DFT results

| Compound | System | Method | Remark | Result |
|---|---|---|---|---|
| unmodified ruthenium (0001) | ordered monolayer of the alkyne C14H26 (R-C≡CH → RCC* + ½ H2, R = dodecyl), 4.54 molecules/nm², 2 per cell | r²SCAN+rVV10 on rev-vdW-DF2 geometries | this kind of calculation missed its lab check; such changes were mostly too negative | ΔΦ -1.42 eV |
| clean anatase TiO2(101) surface | ordered monolayer of the thiol C11H24S (R-SH → RS* + H*, R = undecyl, H* on a surface anion), 2.58 molecules/nm², 1 per cell | optB88-vdW on rev-vdW-DF2 geometries | this kind of calculation missed its lab check; such changes were mostly too negative; protons moved, so the layer isn't quite the equation's product | vacuum level shift ΔE_vac on coating, excluding band bending -1.32 eV |
| unmodified gold (111) | ordered monolayer of the thiol C7H8S (R-SH → RS* + ½ H2, R = benzyl), 4.58 molecules/nm², 2 per cell | r²SCAN+rVV10 on rev-vdW-DF2 geometries | this kind of calculation missed its lab check; without the metal adatoms that real thiolates bind; such changes were mostly too negative; without the herringbone reconstruction | ΔΦ -1.35 eV |
| bare monoclinic HfO2(-111) substrate | ordered monolayer of the carboxylic acid C12H22O2 (R-COOH → RCOO* + H*, R = undec-10-enyl, H* on a surface anion), 2.29 molecules/nm², 1 per cell | r²SCAN+rVV10 on rev-vdW-DF2 geometries | this kind of calculation missed its lab check; such changes were mostly too negative | vacuum level shift ΔE_vac on coating, excluding band bending -1.35 eV |
| Si(100)-(2×1), with one H on each dimer atom | ordered monolayer of the alkyne C10H18 (Si-H* + R-C≡CH → Si-CH=CHR*, R = octyl), 3.38 molecules per nm², 2 per cell | r²SCAN+rVV10 on rev-vdW-DF2 geometries | this kind of calculation missed its lab check; such changes were mostly too negative | vacuum level shift ΔE_vac on coating, excluding band bending -0.93 eV |
| unmodified molybdenum (110) | ordered monolayer of the carboxylic acid C13H23F3O2 (R-COOH → RCOO* + ½ H2, R = 12,12,12-trifluorododecyl), 4.09 molecules/nm², 2 per cell | optB88-vdW on rev-vdW-DF2 geometries | this kind of calculation missed its lab check; such changes were mostly too negative; noisy by about 0.05 eV; a carboxylate has bent over, and binds through its carbon too | ΔΦ 0.45 eV |
| unmodified cobalt (0001) | ordered monolayer of the thiol C12H23F3S (R-SH → RS* + ½ H2, R = 12,12,12-trifluorododecyl), 4.76 molecules/nm², 1 per cell | BEEF-vdW on rev-vdW-DF2 geometries | this kind of calculation missed its lab check; such changes were mostly too negative | ΔΦ -0.05 eV |
| bare (0001) surface of α-Al2O3 | ordered monolayer of the thiol C6HF5S (R-SH → RS* + H*, R = pentafluorophenyl, H* on a surface anion), 3.41 molecules/nm², 2 per cell | optB88-vdW on rev-vdW-DF2 geometries | this kind of calculation missed its lab check; such changes were mostly too negative | vacuum level shift ΔE_vac on coating, excluding band bending 1.60 eV |
| bare monoclinic WO3(001) substrate | ordered monolayer of the phosphonic acid C11H25O4P (R-PO(OH)2 → RPO3H* + H*, R = 11-hydroxyundecyl, H* on a surface anion), 1.84 molecules/nm², 1 per cell | optB88-vdW on rev-vdW-DF2 geometries | this kind of calculation missed its lab check; such changes were mostly too negative; protons moved, so the layer isn't quite the equation's product | vacuum level shift ΔE_vac on coating, excluding band bending -0.71 eV |
| unmodified tungsten (110) | ordered monolayer of the carboxylic acid C9H18O2 (R-COOH → RCOO* + ½ H2, R = octyl), 3.54 molecules/nm², 1 per cell | optB88-vdW on rev-vdW-DF2 geometries | this kind of calculation missed its lab check; such changes were mostly too negative; noisy by about 0.05 eV; a carboxylate has bent over, and binds through its carbon too | ΔΦ -1.01 eV |
| clean Cu2O(111) surface | ordered monolayer of the thiol C6H5F9S (R-SH → RS* + H*, R = 1H,1H,2H,2H-perfluorohexyl, H* on a surface anion), 2.15 molecules/nm², 2 per cell | optB88-vdW on rev-vdW-DF2 geometries | this kind of calculation missed its lab check; such changes were mostly too negative; a non-stoichiometric surface may be more stable; includes a rearrangement of the surface | vacuum level shift ΔE_vac on coating, excluding band bending -0.24 eV |
| unmodified rhodium (111) | ordered monolayer of the thiol C18H38S (R-SH → RS* + ½ H2, R = octadecyl), 4.02 molecules/nm², 1 per cell | rev-vdW-DF2 | this kind of calculation missed its lab check; such changes were mostly too negative | ΔΦ -1.63 eV |
| clean TiN(100) surface | ordered monolayer of the alkyne C6H10 (R-C≡CH → RCC* + ½ H2, R = butyl), 3.2 molecules/nm², 2 per cell | r²SCAN+rVV10 on rev-vdW-DF2 geometries | this kind of calculation missed its lab check; such changes were mostly too negative | ΔΦ 0.89 eV |
| bare wurtzite ZnO(10-10) | ordered monolayer of the thiol C8H18S (R-SH → RS* + H*, R = octyl, H* on a surface anion), 4.47 molecules/nm², 3 per cell | BEEF-vdW on rev-vdW-DF2 geometries | this kind of calculation missed its lab check; such changes were mostly too negative | vacuum level shift ΔE_vac on coating, excluding band bending -0.55 eV |
| β-Si3N4(0001) surface with 6.0 OH/nm² and 6.0 NH/nm² | ordered monolayer of the aminosilane C16H21NSi (O-H* + R-SiMe2(NMe2) → O-SiMe2R* + HNMe2, R = biphenyl-4-yl), 2 molecules/nm², 1 per cell | r²SCAN+rVV10 on rev-vdW-DF2 geometries | this kind of calculation missed its lab check; such changes were mostly too negative | vacuum level shift ΔE_vac on coating, excluding band bending -1.21 eV |
| bare monoclinic ZrO2(-111) | ordered monolayer of the phosphonic acid C10H6F17O3P (R-PO(OH)2 → RPO3H* + H*, R = 1H,1H,2H,2H-perfluorodecyl, H* on a surface anion), 3.38 molecules per nm², 3 per cell | r²SCAN+rVV10 on rev-vdW-DF2 geometries | this kind of calculation missed its lab check; such changes were mostly too negative; protons moved, so the layer isn't quite the equation's product | vacuum level shift ΔE_vac on coating, excluding band bending 0.54 eV |